DFT results

- InAl4NAs4 (Imm2): PBEsol lowest optical phonon frequency at Γ (imaginary shown as negative) 44.02 1/cm
- LaNiO3 (Imma): PBEsol lowest optical phonon frequency at Γ (imaginary shown as negative) 81.25 1/cm
- LiPd5As (P4/mmm): r2SCAN lowest optical phonon frequency at Γ (imaginary shown as negative) 81.76 1/cm
- MgHgSn2P4 (I-4): PBEsol lowest optical phonon frequency at Γ (imaginary shown as negative) 50.13 1/cm, directionally averaged lattice thermal conductivity κ_L at 300 K 4.925 W/(m·K), in-plane (⊥ c) lattice thermal conductivity at 300 K 5.207 W/(m·K), κ_L along the c axis at 300 K 4.361 W/(m·K), isotopically pure lattice thermal conductivity κ_pure at 300 K, averaged over x, y and z 5.049 W/(m·K)
- WMoO6 (R3m): PBEsol lowest optical phonon frequency at Γ (imaginary shown as negative) -25.48 1/cm, one-third of the trace of the high-frequency dielectric tensor 5.941, polarization-averaged long-wavelength refractive index 2.437
- Zr3TeSe5 (P31m): rVV10 lowest optical phonon frequency at Γ (imaginary shown as negative) 61.04 1/cm
- TaMnFeSn (F-43m): HSE06 lowest optical phonon frequency at Γ (imaginary shown as negative) 166.4 1/cm
- CsRb2Ir3S6 (Cm): HSE06 lowest optical phonon frequency at Γ (imaginary shown as negative) 69.61 1/cm
- BN (P-6m2): rVV10 lowest optical phonon frequency at Γ (imaginary shown as negative) 47.26 1/cm, directionally averaged lattice thermal conductivity κ_L at 300 K 226.9 W/(m·K), in-plane (⊥ c) lattice thermal conductivity at 300 K 337.6 W/(m·K), κ_L along the c axis at 300 K 5.580 W/(m·K), isotopically pure lattice thermal conductivity κ_pure at 300 K, averaged over x, y and z 278.1 W/(m·K) [experiment: BN (h-BN, P63/mmc): thermal conductivity 602 W/(m K) (in the basal plane, 298 K, trilayer, uncertainty 247); BN (hexagonal, P63/mmc): thermal conductivity 3 W/(m K) (along c, approximate value); BN (phase not stated): thermal conductivity 60 W/(m K) (ceramic, 298 to 373 K)]
- TiIr (Cmmm): GAM lowest optical phonon frequency at Γ (imaginary shown as negative) 92.90 1/cm
- Sn3S2Se4 (Cm), under biaxial strain of +0.5% in the (001) plane: rVV10 lowest optical phonon frequency at Γ (imaginary shown as negative) 47.49 1/cm
- Cs4Na2AsP (P-6m2): r2SCAN lowest optical phonon frequency at Γ (imaginary shown as negative) 30.46 1/cm
- Nb4Ru (Fmmm): PET-OMat-S (machine-learned potential) lowest optical phonon frequency at Γ (imaginary shown as negative) 74.36 1/cm
- Sr3Sc2O5S (P4/mmm): MACE-MPA-0 (machine-learned potential) lowest optical phonon frequency at Γ (imaginary shown as negative) -39.03 1/cm
- BaLa2ZnSe5 (I4/mcm), in the unit cell of BaLa2ZnS5: r2SCAN lowest optical phonon frequency at Γ (imaginary shown as negative) 60.54 1/cm
- Mg3CdTe4 (P-4m2): PBE0-1/3 lowest optical phonon frequency at Γ (imaginary shown as negative) 39.14 1/cm
- Cs4Sn3PbSb4 (P3m1), under biaxial strain of -1.6% in the (10-10) plane: PBEsol lowest optical phonon frequency at Γ (imaginary shown as negative) 30.46 1/cm
- CrRh4 (I4/mmm): PBEsol lowest optical phonon frequency at Γ (imaginary shown as negative) 108.9 1/cm
- CaHgF4 (P4/mmm): BLYP lowest optical phonon frequency at Γ (imaginary shown as negative) 119.2 1/cm
- Lu3NbO7 (Cmcm): HSE06 lowest optical phonon frequency at Γ (imaginary shown as negative) -94.51 1/cm
- CdHg2In3Sb3Se3 (Cm): r2SCAN lowest optical phonon frequency at Γ (imaginary shown as negative) 20.72 1/cm
- CaAgSb (P63mc): PBEsol lowest optical phonon frequency at Γ (imaginary shown as negative) 72.26 1/cm
- NaCl-type HfC, uniaxial strain ∥ [110]: +0.5%: PET-OMat-S (machine-learned potential) lowest optical phonon frequency at Γ (imaginary shown as negative) 356.4 1/cm
- TiCoGe (P-62m), +1.2% biaxial strain in the (0001) plane: PET-OMat-S (machine-learned potential) lowest optical phonon frequency at Γ (imaginary shown as negative) 13.45 1/cm